[DFT-r2SCAN] gallium(III) nitride (GaN), Mn substituting for Ga complexed with F substituting for N (MnGa–FN), M_tot = 4 μ_B at q = 0, M_tot = 5 μ_B at q = -1 (remark: one charge is never the lowest (negative U); may be a broken-symmetry spin state; it has rearranged away from the named sites; from an extrapolated curve; such values missed their lab check): lattice relaxation energy in charge state -1, starting from the relaxed structure of charge state 0 = 0.93 eV, Huang–Rhys factor in charge state -1, starting from the geometry of charge state 0 = 40
[DFT-r2SCAN] elemental silicon (Si), interstitial N complexed with a substitutional Sn dopant (Nᵢ–Sn_Si), μ_tot(q = 0) = 1 μB, μ_tot(q = -1) = 0 μB, q = 0 in a metastable atomic configuration (remark: such values missed their lab check): lattice relaxation energy in charge state 0, starting from the relaxed structure of charge state -1 = 0.19 eV, Huang–Rhys factor in charge state 0, starting from the geometry of charge state -1 = 10, 1D effective phonon energy ħΩ, charge 0, 0/-1 CCD = 18 meV, lattice relaxation energy in charge state -1, starting from the relaxed structure of charge state 0 = 0.14 eV, Huang–Rhys factor in charge state -1, starting from the geometry of charge state 0 = 7.8, 1D effective phonon energy ħΩ, charge -1, 0/-1 CCD = 18 meV
[HISS] β-gallia (C2/m, #12), vanadium substituting for Ga, at the Ga site with 6 O neighbors (average distance 2.00 Å), spin moment 1 μB in the +1 charge state and 2 μB in the 0 charge state (remark: such values missed their lab check): lattice relaxation energy in charge state +1, starting from the relaxed structure of charge state 0 = 1.10 eV, Huang–Rhys factor in charge state +1, starting from the geometry of charge state 0 = 18, 1D effective phonon energy ħΩ, charge +1, +1/0 CCD = 58 meV, lattice relaxation energy in charge state 0, starting from the relaxed structure of charge state +1 = 1.13 eV, Huang–Rhys factor in charge state 0, starting from the geometry of charge state +1 = 19, 1D effective phonon energy ħΩ, charge 0, +1/0 CCD = 56 meV
[HISS] α-quartz silicon dioxide (P3₂21, #154), C substituting for Si complexed with Al substituting for Si (CSi–AlSi), M_tot = 2 μ_B at q = +1, M_tot = 1 μ_B at q = 0 (remark: such values missed their lab check): lattice relaxation energy in charge state +1, starting from the relaxed structure of charge state 0 = 1.24 eV, Huang–Rhys factor in charge state +1, starting from the geometry of charge state 0 = 24, 1D effective phonon energy ħΩ, charge +1, +1/0 CCD = 42 meV, lattice relaxation energy in charge state 0, starting from the relaxed structure of charge state +1 = 1.79 eV, Huang–Rhys factor in charge state 0, starting from the geometry of charge state +1 = 30, 1D effective phonon energy ħΩ, charge 0, +1/0 CCD = 53 meV
[DD-r2SCAN] tetragonal strontium titanium oxide, Al substituting for Ti (AlTi), M_tot = 1 μ_B at q = 0, M_tot = 0 μ_B at q = -1 (remark: one charge is never the lowest (negative U); depends on the cell's size; may include a distortion of the host itself; from an extrapolated curve; such values missed their lab check): lattice relaxation energy in charge state 0, starting from the relaxed structure of charge state -1 = 1.02 eV, Huang–Rhys factor in charge state 0, starting from the geometry of charge state -1 = 29
[DFT-r2SCAN] zinc(II) oxide (ZnO), interstitial H complexed with In substituting for Zn (Hᵢ–In_Zn), μ_tot(q = +1) = 1 μB, μ_tot(q = 0) = 0 μB, q = 0 in a metastable atomic configuration (remark: one charge is never the lowest (negative U); the pair isn't bound at some charges; one charge would lose its carrier to a band; such values missed their lab check): lattice relaxation energy in charge state +1, starting from the relaxed structure of charge state 0 = 0.54 eV, Huang–Rhys factor in charge state +1, starting from the geometry of charge state 0 = 48, 1D effective phonon energy ħΩ, charge +1, +1/0 CCD = 7 meV, 1D effective phonon energy ħΩ, charge 0, +1/0 CCD = 19 meV, FWHM at 0 K of the luminescence from hole capture by a centre of charge 0 = 0.36 eV
[DFT-HSE06] zinc-blende Si₀.₅Ge₀.₅, Cu substituting for Si (CuSi), ordered compound, not a random alloy, M_tot(q = -2) = 1 μB, M_tot(q = -3) = 0 μB (remark: such values missed their lab check): lattice relaxation energy in charge state -2, starting from the relaxed structure of charge state -3 = 0.12 eV, Huang–Rhys factor in charge state -2, starting from the geometry of charge state -3 = 7.9, 1D effective phonon energy ħΩ, charge -2, -2/-3 CCD = 15 meV, lattice relaxation energy in charge state -3, starting from the relaxed structure of charge state -2 = 0.11 eV, Huang–Rhys factor in charge state -3, starting from the geometry of charge state -2 = 7.9, 1D effective phonon energy ħΩ, charge -3, -2/-3 CCD = 14 meV
[DFT-r2SCAN] BN (F-43m), interstitial H, net spin 1 μB at charge 0 and 0 μB at charge -1, in a metastable form at charge -1 (remark: such values missed their lab check): lattice relaxation energy in charge state 0, starting from the relaxed structure of charge state -1 = 1.04 eV, Huang–Rhys factor in charge state 0, starting from the geometry of charge state -1 = 8.4, 1D effective phonon energy ħΩ, charge 0, 0/-1 CCD = 118 meV, lattice relaxation energy in charge state -1, starting from the relaxed structure of charge state 0 = 0.72 eV, Huang–Rhys factor in charge state -1, starting from the geometry of charge state 0 = 6.0, 1D effective phonon energy ħΩ, charge -1, 0/-1 CCD = 114 meV
[HISS] CuAu-I ordered InGaAs2 (P-4m2), As on Ga's site, net spin 1 μB at charge +1 and 0 μB at charge 0 (remark: such values missed their lab check): lattice relaxation energy in charge state +1, starting from the relaxed structure of charge state 0 = 0.13 eV, Huang–Rhys factor in charge state +1, starting from the geometry of charge state 0 = 8.5, 1D effective phonon energy ħΩ, charge +1, +1/0 CCD = 15 meV, lattice relaxation energy in charge state 0, starting from the relaxed structure of charge state +1 = 0.14 eV, Huang–Rhys factor in charge state 0, starting from the geometry of charge state +1 = 8.5, 1D effective phonon energy ħΩ, charge 0, +1/0 CCD = 15 meV
[DFT-HSE06] monoclinic hafnium dioxide (P2₁/c, #14), O interstitial complexed with interstitial H (Oᵢ–Hᵢ), μ_tot(q = -2) = 1 μB, μ_tot(q = -3) = 0 μB, q = -3 in a metastable atomic configuration (remark: one charge is never the lowest (negative U); the pair isn't bound at some charges; from an extrapolated curve; such values missed their lab check): lattice relaxation energy in charge state -3, starting from the relaxed structure of charge state -2 = 3.59 eV
[DFT-r2SCAN] zinc-blende ZnSe (F-43m), P on Se's site, net spin 0 μB at charge +1 and 1 μB at charge 0 (remark: one charge would lose its carrier to a band; from an extrapolated curve; such values missed their lab check): lattice relaxation energy in charge state +1, starting from the relaxed structure of charge state 0 = 0.59 eV
[HISS] beta-Si3N4 (P63/m), Si on N's site next to interstitial H, on the N site with 3 Si neighbours at a mean 1.73 Å, net spin 0 μB at charge +2 and 1 μB at charge +1, in a metastable form at charge +1 (remark: one charge is never the lowest (negative U); the pair isn't bound at some charges; such values missed their lab check): lattice relaxation energy in charge state +2, starting from the relaxed structure of charge state +1 = 1.62 eV, Huang–Rhys factor in charge state +2, starting from the geometry of charge state +1 = 23, 1D effective phonon energy ħΩ, charge +2, +2/+1 CCD = 67 meV, lattice relaxation energy in charge state +1, starting from the relaxed structure of charge state +2 = 1.15 eV, Huang–Rhys factor in charge state +1, starting from the geometry of charge state +2 = 26, 1D effective phonon energy ħΩ, charge +1, +2/+1 CCD = 39 meV
[DD-r2SCAN] hexagonal lanthanum(III) oxide, Ge substituting for La (GeLa), M_tot = 0 μ_B at q = -1, M_tot = 1 μ_B at q = -2 (remark: one charge is never the lowest (negative U); from an extrapolated curve; such values missed their lab check): lattice relaxation energy in charge state -2, starting from the relaxed structure of charge state -1 = 2.16 eV
[DFT-HSE06] aluminium nitride (AlN), N vacancy defect complexed with an Al vacancy defect (VN–VAl), μ_tot(q = +3) = 1 μB, μ_tot(q = +2) = 0 μB, q = +2 in a metastable atomic configuration (remark: the spin is unsure; may be a broken-symmetry spin state; such values missed their lab check): lattice relaxation energy in charge state +3, starting from the relaxed structure of charge state +2 = 0.77 eV, Huang–Rhys factor in charge state +3, starting from the geometry of charge state +2 = 13, 1D effective phonon energy ħΩ, charge +3, +3/+2 CCD = 51 meV, lattice relaxation energy in charge state +2, starting from the relaxed structure of charge state +3 = 0.62 eV, Huang–Rhys factor in charge state +2, starting from the geometry of charge state +3 = 10, 1D effective phonon energy ħΩ, charge +2, +3/+2 CCD = 50 meV
[DFT-HSE06] tetragonal rutile stannic oxide, Ag substituting for Sn (AgSn), M_tot = 1 μ_B at q = 0, M_tot = 2 μ_B at q = -1 (remark: such values missed their lab check): lattice relaxation energy in charge state 0, starting from the relaxed structure of charge state -1 = 0.79 eV, Huang–Rhys factor in charge state 0, starting from the geometry of charge state -1 = 15, 1D effective phonon energy ħΩ, charge 0, 0/-1 CCD = 46 meV, lattice relaxation energy in charge state -1, starting from the relaxed structure of charge state 0 = 0.90 eV, Huang–Rhys factor in charge state -1, starting from the geometry of charge state 0 = 17, 1D effective phonon energy ħΩ, charge -1, 0/-1 CCD = 46 meV
[HISS] 4H-carborundum, Si vacancy defect complexed with Cl substituting for C (VSi–ClC), on a hexagonal Si lattice site and a quasi-cubic C lattice site, total spin moment 1 μB in the +2 charge state and 2 μB in the +1 charge state (remark: the spin is unsure; may be a broken-symmetry spin state; such values missed their lab check): lattice relaxation energy in charge state +2, starting from the relaxed structure of charge state +1 = 0.46 eV, Huang–Rhys factor in charge state +2, starting from the geometry of charge state +1 = 7.1, 1D effective phonon energy ħΩ, charge +2, +2/+1 CCD = 59 meV, lattice relaxation energy in charge state +1, starting from the relaxed structure of charge state +2 = 0.35 eV, Huang–Rhys factor in charge state +1, starting from the geometry of charge state +2 = 5.5, 1D effective phonon energy ħΩ, charge +1, +2/+1 CCD = 55 meV
[DFT-r2SCAN] monoclinic indium gallium zinc oxide (InGaZnO₄) (P2/m, #10), interstitial F complexed with Li substituting for Zn (Fᵢ–Li_Zn), cation-ordered structure, total magnetic moment 2 μB for q = 0 and 1 μB for q = -1 (remark: the same atoms are lower as another defect; from an extrapolated curve; such values missed their lab check): lattice relaxation energy in charge state 0, starting from the relaxed structure of charge state -1 = 0.61 eV, Huang–Rhys factor in charge state 0, starting from the geometry of charge state -1 = 20
[DFT-r2SCAN] monoclinic zirconium oxide (P2₁/c, #14), Cl substituting for O (ClO), at the O site with 3 Zr neighbors (average distance 2.09 Å), spin moment 0 μB in the +1 charge state and 1 μB in the 0 charge state (remark: such values missed their lab check): lattice relaxation energy in charge state +1, starting from the relaxed structure of charge state 0 = 0.63 eV, Huang–Rhys factor in charge state +1, starting from the geometry of charge state 0 = 12, 1D effective phonon energy ħΩ, charge +1, +1/0 CCD = 42 meV, 1D effective phonon energy ħΩ, charge 0, +1/0 CCD = 28 meV
[DFT-r2SCAN] sapphire (aluminium oxide), O vacancy defect complexed with Y substituting for Al (VO–YAl), μ_tot(q = +2) = 0 μB, μ_tot(q = +1) = 1 μB, q = +2 in a metastable atomic configuration (remark: such values missed their lab check): lattice relaxation energy in charge state +2, starting from the relaxed structure of charge state +1 = 1.35 eV, Huang–Rhys factor in charge state +2, starting from the geometry of charge state +1 = 21, 1D effective phonon energy ħΩ, charge +2, +2/+1 CCD = 54 meV, lattice relaxation energy in charge state +1, starting from the relaxed structure of charge state +2 = 1.36 eV, Huang–Rhys factor in charge state +1, starting from the geometry of charge state +2 = 21, 1D effective phonon energy ħΩ, charge +1, +2/+1 CCD = 56 meV
[DFT-r2SCAN] diamond (carbon), interstitial B (Bᵢ), μ_tot(q = +1) = 0 μB, μ_tot(q = 0) = 1 μB, q = +1 in a metastable atomic configuration (remark: such values missed their lab check): lattice relaxation energy in charge state +1, starting from the relaxed structure of charge state 0 = 0.12 eV, Huang–Rhys factor in charge state +1, starting from the geometry of charge state 0 = 1.4, 1D effective phonon energy ħΩ, charge +1, +1/0 CCD = 87 meV, lattice relaxation energy in charge state 0, starting from the relaxed structure of charge state +1 = 0.12 eV, Huang–Rhys factor in charge state 0, starting from the geometry of charge state +1 = 1.4, 1D effective phonon energy ħΩ, charge 0, +1/0 CCD = 87 meV
[DD-r2SCAN] cubic yttrium(III) oxide, Sc substituting for Y (ScY), at the Y site with 6 O neighbors (average distance 2.28 Å), spin moment 0 μB in the 0 charge state and 1 μB in the -1 charge state (remark: such values missed their lab check): lattice relaxation energy in charge state 0, starting from the relaxed structure of charge state -1 = 1.42 eV, Huang–Rhys factor in charge state 0, starting from the geometry of charge state -1 = 37, 1D effective phonon energy ħΩ, charge 0, 0/-1 CCD = 34 meV, 1D effective phonon energy ħΩ, charge -1, 0/-1 CCD = 34 meV
[DFT-HSE06] cubic boron monoarsenide, Bi substituting for B (BiB) (remark: unreliable, as a larger cell changes the relaxation energy greatly): structural relaxation energy after a defect of charge 0 captures a hole = 0.25 eV, mean phonon energy Eph for capture of a hole by the 0 charge state = 28 meV
[HISS] rhombohedral perovskite lanthanum aluminum oxide, Sr substituting for La (SrLa), M_tot = 2 μ_B at q = +1, M_tot = 1 μ_B at q = 0 (remark: from an extrapolated curve; such values missed their lab check): lattice relaxation energy in charge state +1, starting from the relaxed structure of charge state 0 = 1.13 eV, Huang–Rhys factor in charge state +1, starting from the geometry of charge state 0 = 33
[HISS] ordered Hf₀.₅Zr₀.₅O₂ (Pc, #7), N substituting for O (NO), 2Hf+1Zr-coordinated O site (mean 2.11 Å), net spin polarization 0 μB in the +1 charge state and 1 μB in the 0 charge state (remark: a lower electronic state was found; one charge is never the lowest (negative U); from an extrapolated curve; such values missed their lab check): lattice relaxation energy in charge state 0, starting from the relaxed structure of charge state +1 = 4.81 eV
[DD-r2SCAN] 2H-molybdenum(IV) sulfide (P6₃/mmc, #194), C substituting for S (CS), M_tot = 0 μ_B at q = 0, M_tot = 1 μ_B at q = -1 (remark: such values missed their lab check): lattice relaxation energy in charge state 0, starting from the relaxed structure of charge state -1 = 0.10 eV, Huang–Rhys factor in charge state 0, starting from the geometry of charge state -1 = 3.3, 1D effective phonon energy ħΩ, charge 0, 0/-1 CCD = 31 meV, lattice relaxation energy in charge state -1, starting from the relaxed structure of charge state 0 = 0.14 eV, Huang–Rhys factor in charge state -1, starting from the geometry of charge state 0 = 3.6, 1D effective phonon energy ħΩ, charge -1, 0/-1 CCD = 39 meV
[DFT-r2SCAN] bixbyite indium sesquioxide, In vacancy defect complexed with N substituting for O (VIn–NO), In site surrounded by 6 O atoms averaging 2.19 Å away, m_tot(q = +1) = 1 μB, m_tot(q = 0) = 2 μB, q = +1 not in its ground-state configuration (remark: one charge is never the lowest (negative U); from an extrapolated curve; such values missed their lab check): lattice relaxation energy in charge state 0, starting from the relaxed structure of charge state +1 = 1.32 eV, Huang–Rhys factor in charge state 0, starting from the geometry of charge state +1 = 47